Calculations on trigonal SrAl$_2$Si$_2$O$_8$ [P-3] with LDA yield an energy of formation of -3.37 eV per atom. Calculations on In2B2AsSb3 [Pmm2] with PET-OMAD-S (machine-learned potential) yield an energy of formation of 0.33 eV per atom.